* orthorhombic LaPdPt₄ (Cmmm): PBE (remark: doubtful: it includes the strain energy of another functional's geometry) excess enthalpy over a mechanical mixture of P6/mmm LaPd₅ and P6/mmm LaPt₅ 4.222 meV atom⁻¹